hexagonal gallium(III) nitride, defect pair of Ga-site Fe and Ga-site In, charge 0, spin 5/2, about Cs symmetry, nucleus: Ga with 4 N at 1.94 to 1.96 Å, 3.19 Å from the atom with the most spin, mean of 2 alike / HSE06 hybrid DFT (remark: the isotropic part lacks core polarization) / principal ⁶⁹Ga hyperfine value (smallest in size): 4.75 MHz / principal ⁶⁹Ga hyperfine value (middle in size): 5.56 MHz / principal ⁶⁹Ga hyperfine value (largest in size): 8.05 MHz